DFT results

| Crystal | Space group | Theory | Result |
|---|---|---|---|
| PbTcF6 | C2/m | r²SCAN | nearest neighbours (Tc–F) 1.94 Å; nearest neighbours (Pb–F) 2.45 Å |
| ordered Ba0.8Ca0.2Se | R-3m | r2SCAN+rVV10 | electron mass (in the ab plane) 0.42 m_e; electron mass (along c) 0.45 m_e |
| TiTaFe4 | F-43m | r²SCAN | unscreened plasma energy of free electrons 3.61 eV; lowest plasmon 9.60 eV; plasmonic quality −ε1/ε2 at 633 nm 0.02; sunlight absorbed by an opaque piece 40 %; daylight through a 10 nm film 15 %; mean interband ε2 from 800 to 2500 nm 38 |
| ZnCr2(PO4)2 | C2/c | r2SCAN+U shifted to the HSE06 gap | refractive index at 589 nm (at 15° from a) 1.72; refractive index at 589 nm (along b) 1.73; refractive index at 589 nm (at 17° from c) 1.74 |
| La6ScMg5 | Cmmm | r²SCAN | electrons per atom (filled shells, La 5d) 2.7; band centre from the Fermi level (filled shells, La 5d) -1.10 eV; electrons per atom (filled shells, La 4f) 0.1; band centre from the Fermi level (filled shells, La 4f) -0.63 eV; electrons per atom (filled shells, Sc 3d) 1.6; band centre from the Fermi level (filled shells, Sc 3d) -0.86 eV |
| LiPd4HgP | P4/mmm | r²SCAN | mean Bader basin volume (Li) 3.4 Å³; mean Bader basin volume (Pd) 17.6 Å³; mean Bader basin volume (Hg) 22.3 Å³; mean Bader basin volume (P) 12.6 Å³ |
| SrAg2Au | Cmcm | r²SCAN | elastic constant (C11) 96.4 GPa; elastic constant (C12) 43.1 GPa; elastic constant (C13) 58.7 GPa; elastic constant (C22) 105 GPa; elastic constant (C23) 45.5 GPa; elastic constant (C33) 79.6 GPa |
| SrCaGa2Al2 | P-3m1 | r²SCAN | magnetisation 0.011 T; spin polarisation at Fermi level 61 % |
| Zn3O(SO4)2 | P21/m | r²SCAN | mean Bader basin volume (Zn) 9.8 Å³; mean Bader basin volume (S) 3.5 Å³; mean Bader basin volume (O) 15.1 Å³ |
| KNaTl2Cl8 | I-4 | r2SCAN+rVV10 shifted to the HSE06 gap | refractive index at 589 nm (across c) 1.92; refractive index at 589 nm (along c) 1.86 |
| K2PbSi4O10 | P-1 | r²SCAN | volume 15.3 Å³/atom |
| Rb2Te2 | P-62m | r2SCAN+rVV10 | mean Bader basin volume (Rb) 31.7 Å³; mean Bader basin volume (Te) 55.9 Å³ |